First-principles data

- Zr2Pd3Al (space group P63/mmc): DFT-r2SCAN electric field gradient V$_{zz}$ at Zr -4.42 ×10²¹ V/m², Zr quadrupolar asymmetry parameter η$_{Q}$ 0.00, magnitude of the Zr quadrupole coupling constant 18.8 MHz, max. NQR freq. (Zr) 5.65 MHz, electric field gradient V$_{zz}$ at Pd -4.21 ×10²¹ V/m², Pd quadrupolar asymmetry parameter η$_{Q}$ 0.67
- Fe4GeAs3 (space group Pm): DFT-r2SCAN electric field gradient V$_{zz}$ at Ge -7.37 ×10²¹ V/m², Ge quadrupolar asymmetry parameter η$_{Q}$ 0.31, magnitude of the Ge quadrupole coupling constant 34.9 MHz, max. NQR freq. (Ge) 5.78 MHz